Calculated properties

triclinic Ca$_{8}$MnGe$_{7}$O$_{24}$ in P$\bar{1}$ by r2SCANh (remark: the magnetic order is undecided) => largest local moment 2.53 Bohr magnetons, saturation magnetization 0.09 T, lowest energy among non-FM spin configurations, referenced to FM -1 meV per magnetic atom
monoclinic Lu$_{6}$MnIn$_{5}$O$_{18}$ in Cm by r2SCANh (remark: the magnetic order is undecided) => largest local moment 3.28 Bohr magnetons, saturation magnetization 0.12 T, lowest energy among non-FM spin configurations, referenced to FM 0.0 meV per magnetic atom
orthorhombic Sm$_{2}$Co$_{5}$B$_{4}$ in Fmmm by r2SCAN (remark: 4f moments left out) => largest local moment 0.72 Bohr magnetons, saturation magnetization 0.05 T, magnitude of the spin polarization at the Fermi level 47 %, lowest energy among non-FM spin configurations, referenced to FM 19 meV per magnetic atom
orthorhombic HfMoO$_{4}$ in Cmmm by r2SCAN => largest local moment 1.13 Bohr magnetons, saturation magnetization 0.32 T
monoclinic Ni$_{2}$ZrTe$_{3}$ in P2$_{1}$/m by r2SCAN+rVV10 (remark: the magnetic order is undecided) => largest local moment 0.34 Bohr magnetons, saturation magnetization 0.06 T, magnitude of the spin polarization at the Fermi level 44 %, lowest energy among non-FM spin configurations, referenced to FM 0.0 meV per magnetic atom
monoclinic Li$_{5}$Ni$_{5}$Sn$_{2}$O$_{12}$ in C2 by HSE06 => largest local moment 1.69 Bohr magnetons, saturation magnetization 0.00 T, lowest energy among non-FM spin configurations, referenced to FM -24 meV per magnetic atom
tetragonal CuMg$_{31}$O$_{32}$ in P4/mmm by r2SCAN (remark: the magnetic order is undecided) => largest local moment 0.69 Bohr magnetons, saturation magnetization 0.02 T, lowest energy among non-FM spin configurations, referenced to FM 0.0 meV per magnetic atom
tetragonal Ni$_{4}$FeS$_{4}$ in I$\bar{4}$2m by r2SCAN => largest local moment 2.54 Bohr magnetons, saturation magnetization 0.01 T, magnitude of the spin polarization at the Fermi level 68 %, lowest energy among non-FM spin configurations, referenced to FM 29 meV per magnetic atom